ωB97X-D3(BJ) run on gaseous APTES⁺, doublet, cation of: (3-aminopropyl)triethoxysilane finished: C-Si bond length = 1.864 Å, shortest Si-O bond length = 1.611 Å, longest Si-O bond length = 1.661 Å, shortest C-O bond length = 1.436 Å, longest C-O bond length = 1.446 Å